Simulation summary

## sodium niobium oxide (Na₃NbO₄) [#13]
DFT-r2SCAN results
formation energy: -2.43 eV per atom